First-principles data

r2SCAN+rVV10 gives the band of the torsion of OH bonded to Si (mixed with the C-C stretch of CH3 bonded to C; N-Si stretch of SiH2 bonded to N and O; the higher in wavenumber of 2 such; one mode per cell) at the reacting site after the step O-SiMe3* + SiH2(NEt2)2 → O-SiH2(NEt2)* + SiMe3(NEt2) (earlier: SiMe3(NMe2) binds at O-H and loses NMe2 as HNMe2) on α-cristobalite SiO₂(101) slab bearing 4.9 single silanols (≡Si-OH) per square nanometer of surface (simulation cell of 1.6 nm²) (remark: such values missed their lab check in r2SCAN+rVV10; the product may have lower forms) a band position (harmonic approximation) of 951 cm-1.
r2SCAN molecular dynamics gives the recoil ejection of O from the surface of bare buckled-dimer Ge(100)-p(2×2) + O (0.8 nm⁻²) (topmost O, bonded to 2 Ge atoms of the slab, initial velocity along the outward normal, 1.28 nm² supercell, T = 0 K) (remark: this method missed its lab check on differences between elements' cohesive energies) a minimum recoil energy for ejection of 6.73 eV and a recoil-threshold to frozen-atom-removal energy ratio of 1.10.
r2SCAN with a full core hole predicts that an O atom (neighbours In at 2.16 Å (which has 6 O), In at 2.17 Å (6 O), In at 2.29 Å (6 O), In at 2.32 Å (6 O), In at 2.53 Å (6 O)) in In₂O₃ in the amorphous state (defect-free, melt-quenched sample 5, broadened by 1 eV, energy scale aligned to the experimental peak of ZnO) (remark: not checked against measurements; a learned potential made the glass) has an O K-edge absorption cross section at the 1st of 2 peaks of 1.14 Mb and an O K-edge XAS peak cross-section (peak 2 of 2) of 0.92 Mb.
HSE06 on r2SCAN geometries predicts that a Ga atom (bonded to 4 O at 1.83 to 1.89 Å) (the 3rd highest in coupling of 3 such) in amorphous mixed oxide of indium, gallium and zinc in the atomic proportions 1:3:6 (non-defective cell, melt-quench realization 5) (remark: such values missed their lab check; a learned potential made the glass; the sign means little, as η is near 1) has a NQCC C_Q for Ga-71 of -16.5 MHz.
r2SCAN+rVV10 gives the reaction F* + H* → HF(g) (recombinative desorption) at neighbouring atoms of two dimers in one row (Ge-F and Sn-H) on Ge(001)-(2×1):H surface, apart from the reacting sites (surface supercell of 2.56 nm²) a transition-state interatomic distance of the F–H bond made in the reaction of 1.25 Å, a R(Sn-H) in the transition-state geometry, bond broken of 2.00 Å, a R(Ge-F) in the transition-state geometry, bond broken of 1.99 Å and a lower bound on the imaginary frequency of the transition state of 1057 cm-1.
r2SCAN gives an O atom (bonded to 1 In, 2 Ga and 1 Zn; 3.30 Å from the defect) at interstitial H (charge +1; as a hydroxyl; nearest metals Zn at 2.4 Å, Ga at 2.6 Å, In at 2.7 Å, Ga at 2.9 Å and Ga at 3.3 Å) in amorphous mixed oxide of indium, gallium and zinc in the atomic proportions 1:4:1 (remark: such values missed their lab check; a learned potential made the glass) a nuclear quadrupole coupling constant C_Q of ¹⁷O of 1.74 MHz and a ηQ of 0.87.
r2SCAN-D4/SMD//B3LYP-D4 predicts that the Ge(SiH₃)₃-SiH₃ + OH⁻ + N(CH₃)₄⁺ reaction (aqueous, Ge-Si cleavage, SiGe cluster model) (extra explicit H2O: 3, etchant: 1 mol/L, preassociated, pathway: direct, no adduct) (remark: this method missed its lab check; in ωB97M-V/SMD it lies below a neighboring minimum, so is no barrier from that side) has a relative Gibbs free energy of TS1 (Ge-O bond making, Ge-Si bond breaking, 25 °C, separated reactants = 0) of 119.7 kJ/mol.
RPBE//rev-vdW-DF2 predicts that the reaction Ir(acac)(CO)2* + H* → Ir(CO)2* + Hacac* on Ir(100) (Hacac: acetylacetone (enol), acac: acetylacetonate) (remark: the saddle is only one stage's, and another may be higher; DFT didn't follow the whole path) has an activation barrier from reactants adsorbed at infinite separation of 0.80 eV.
r2SCAN gives an O atom (bonded to 3 In; 3.65 Å from the defect) at an O vacancy holding one H (charge -1; as H on metal; the missing O was bonded to 3 In; nearest metals In at 1.7 Å, In at 2.0 Å, In at 2.3 Å, In at 2.9 Å and Zn at 3.4 Å) in amorphous InZnO_x (In/Zn = 5/1) (remark: not checked against measurements; a learned potential made the glass; the structure isn't a minimum in HSE06; it may ionize in a larger cell; metals trap two of the electrons, and in HSE06 such forms are almost never as stable as charge +1; without the cell's charged background, about 0.2 eV higher per unit of positive charge; with the core hole its sign may differ) an initial-state O 1s core-level shift (CLS) from the mean O binding energy in the defect-free film of -0.68 eV and an initial-state oxygen 1s core-electron binding energy minus that of the same atom without the defect of -0.18 eV.
r2SCAN+rVV10 on rev-vdW-DF2 geometries gives an ordered monolayer of the sulfonic acid C6H6O3S (R-SO3H → RSO3* + ½ H2, R = phenyl) on clean Ni(111) (Γ = 4.81 molecules nm⁻², 2/cell) (remark: not checked against measurements) an energy of reaction per attached molecule starting from the unfunctionalised substrate and the gas (negative if downhill) of -1.93 eV and a bare-substrate work function of 5.03 eV.
rev-vdW-DF2 gives Ni_Mo in MoSi₂(101̄1) (hexagonal, Si termination, site depth 4.6 Å) a Ni z-coordinate relative to the top atoms of the clean slab (positive towards vacuum) of -4.75 Å, a Ni displacement from the ideal lattice site of 0.23 Å, a d_min(Ni–Si) of 2.45 Å, a Bader charge of the nickel atom of -0.18 e and a maximum host-atom displacement Δr_max of 0.14 Å.
ωB97X-D3(BJ) gives the product complex of the gas-phase silylation Cu(dmap)2 + SiHCl3 → Cu(SiCl3)(dmap) + Hdmap (doublet; Hdmap: 1-dimethylamino-2-propanol, dmap: 1-dimethylamino-2-propoxide) a d(Cu–N) for the bond broken by the reaction of 2.16 Å, a copper-nitrogen bond order from Mayer analysis for the bond that the reaction breaks of 0.49, a d(H–Si) for the bond broken by the reaction of 3.96 Å, a hydrogen-silicon bond order from Mayer analysis for the bond that the reaction breaks of 0.00, a Cu-Si bond distance (bond that forms during the reaction) of 2.33 Å and a Mayer bond order of the Cu–Si bond formed in the reaction of 0.89.